{"formula": "unsupported (101) nanosheet comprising 4 cationic layers of orthorhombic Pca21-HfO2", "case": "polar c axis, F⁻ adsorption on the positive face and F-for-O substitution on the negative face, 1 of each per 36 Å² surface cell", "xc": "PBEsol on r2SCAN+rVV10 geometries", "remark": "not checked against measurements", "surface energy (mean of both faces, relative to the crystal and free HF and H2O at 0 K) [J/m²]": 1.05, "energy relative to the bulk monoclinic (P21/c) phase and free HF and H2O at 0 K [meV per cation]": 655.3, "energy of the crystal that it was cut from relative to the bulk monoclinic (P21/c) phase [meV per cation]": 60.0, "energy change from the bare film (per pair of charges put on the faces, taking up HF and giving off H2O, negative if favorable) [eV]": -3.451, "vacuum level at the polarization's positive face minus that at its negative face [eV]": -0.66}
{"formula": "non-crystalline InGaZnO4 formed by cooling at 270 kelvin per picosecond", "case": "O atom (bonded to 3 In and 1 Ga; 3.32 Å from the defect) at interstitial H (charge -1; as H on metal; nearest metals In at 1.8 Å, In at 1.9 Å, In at 2.6 Å, Zn at 3.2 Å and In at 3.6 Å)", "xc": "LAK on r2SCAN geometries", "remark": "such values missed their lab check; a learned potential made the glass; usually not the lowest form at this charge", "quadrupole coupling C_Q of ¹⁷O [MHz]": -2.50}
{"formula": "reaction Mo(N(CH3)2)* + H* → Mo* + HN(CH3)2* on Si-terminated hexagonal MoSi2(10-11)", "xc": "harmonic transition-state theory on rev-vdW-DF2", "remark": "this method missed its lab check on barriers; the saddle is only one stage's, and another may be higher; DFT didn't follow the whole path", "log10 of the forward rate constant in s⁻¹ (200 °C, per site at unit coverages)": -4.9, "log10 of the forward rate constant in s⁻¹ (300 °C, per site at unit coverages)": -1.8, "log10 of the forward rate constant in s⁻¹ (400 °C, per site at unit coverages)": 0.3, "log10 of the backward rate constant in s⁻¹ (300 °C, per site at unit coverages)": 6.2}
{"formula": "crystalline Ta2Br10", "case": "molecular crystal in the C2/m structure, primitive cell of 3 formula units", "xc": "r2SCAN-D4//rev-vdW-DF2", "remark": "the same calculation in rev-vdW-DF2 missed its lab check on differences between like compounds; melting and decomposition are ignored", "log10 of the vapor pressure in Pa (25 °C)": 1.7, "log10 of the vapor pressure in Pa (75 °C)": 3.7, "log10 of the vapor pressure in Pa (125 °C)": 5.1, "log10 of the vapor pressure in Pa (175 °C)": 6.2, "sublimation temperature at a vapor pressure of 1 Torr [K]": 307}
{"formula": "a-Ta2O5 with a surface OH coverage of 4.7 per nm²", "case": "reaction O-H* + HfCp(NMe2)3 → O-Hf(C5H5)(NMe2)2* + HNMe2 (HfCp(NMe2)3 = (cyclopentadienyl)tris(dimethylamido)hafnium), supercell area 1.27 nm², p_gas = 10 Pa", "xc": "transition-state theory on ωB97M-V//r2SCAN+rVV10", "remark": "not checked against measurements; an upper limit; one patch of a glass that a learned potential made; the slab has a lower form", "Arrhenius activation energy of desorption of the gaseous product (250 °C) [eV]": 0.91, "log10 of the rate constant of desorption of the gaseous product in s⁻¹ (250 °C)": 10.0}
{"formula": "aqueous cleavage of the Si-Si bond of SiH3-SiH3 (a cluster model of silicon) by HF with HCl", "case": "microsolvated by 3 additional H2O, c(preassociated etchant) = 1 mol/L, direct path without an adduct", "xc": "r2SCAN-D4/SMD//B3LYP-D4", "remark": "this method missed its lab check; the change with temperature is unreliable", "log10 of the Eyring rate per bond in s⁻¹ (80 °C, 1 mol/L of preassociated etchant)": -5.1}
{"formula": "adsorbate-free Mo(110)", "case": "reaction W(CO)5* → W(CO)4* + CO* (further dissociation; following W(CO)6 → W(CO)5* + CO*; the grafted W is bonded to four Mo of the surface), A = 1.12 nm² per surface cell", "xc": "RPBE//r2SCAN+rVV10", "remark": "not checked against measurements; the products lie above the transition state", "activation barrier (from an intermediate) [eV]": 0.30, "overall barrier (largest rise from any state to a later one) [eV]": 0.47}
{"formula": "gaseous Hf(NMe2)3(OiPr)", "case": "name: tris(dimethylamido)(isopropoxo)hafnium", "xc": "ωB97M-V//ωB97X-D3(BJ)", "N 2p share of the orbital emptied by vertical ionization [%]": 69, "H 1s share of the orbital emptied by vertical ionization [%]": 18, "Hf 5d share of the orbital emptied by vertical ionization [%]": 6, "root-mean-square radius of the orbital emptied by vertical ionization [Å]": 1.7}
{"formula": "diamond (C)", "case": "copper substitutional, charge state 0, total spin 3/2, approximate point group Td (-43m)", "xc": "r2SCAN on HSE06 geometries", "net spin on all the C atoms [electrons]": 2.28, "net spin on all the Cu atoms [electrons]": 0.71}
{"formula": "amorphous phase of In-Ga-Zn-O with 2:2:1 cation stoichiometry", "case": "O atom (bonded to 2 Ga and 1 Zn; 2.61 Å from the defect) at interstitial H (charge +1; as a hydroxyl; nearest metals Ga at 2.5 Å, In at 2.7 Å, Ga at 2.8 Å, Zn at 2.8 Å and In at 2.9 Å)", "xc": "HSE06 on r2SCAN geometries", "remark": "such values missed their lab check; a learned potential made the glass", "quadrupole coupling C_Q of ¹⁷O [MHz]": 5.76}
{"formula": "OH-terminated amorphous SiO2 (4.1 OH nm⁻²)", "case": "band of the rock of CH3 bonded to N (mixed with the antisymmetric deformation of CH3 bonded to N; the highest in wavenumber of 4 such; one mode per cell) at the reacting site after the step O-H* + O-Hf(C5H5)(NMe2)2* → (O)2Hf(C5H5)(NMe2)* + HNMe2 (earlier: HfCp(NMe2)3 binds at O-H and loses NMe2 as HNMe2), in-plane cell area of 1.5 nm²", "xc": "rev-vdW-DF2", "remark": "such values missed their lab check in r2SCAN+rVV10; one small patch, and a learned potential made the glass; the product may have lower forms", "harmonic wavenumber [cm-1]": 1221}
{"formula": "(311) cubic nickel silicide NiSi2 surface", "sg": "Fm-3m", "case": "outer planes as cut: Si/Ni/Si/Si at depths of 0.0/0.4/0.8/1.6 Å", "xc": "RPBE//rev-vdW-DF2", "remark": "not checked against measurements", "surface energy [J/m²]": 1.07}